Calculated properties

Q: What does r2SCAN give for tetragonal P42/nmc Hf0.5Zr0.5O2 with Ba and Nb substituting 6.25% and 12.5% of the cations, respectively (fully relaxed Hf13Zr13Nb4Ba2O64 supercell, one special quasi-random structure) (remark: not checked against measurements; the tetragonal cell is distorted, and is tetragonal only on average; the cell is held, and may deform if free)?
A: The mean electronic dielectric constant is 4.85.

Q: What does PBEsol give for monoclinic Hf0.5Zr0.5O2:(N,F) (P21/c, N on 3.12% and F on 3.12% of anion sites) (fully relaxed Hf16Zr16O60N2F2 supercell, one special quasi-random structure) (remark: not checked against measurements)?
A: The mean electronic dielectric constant is 5.16.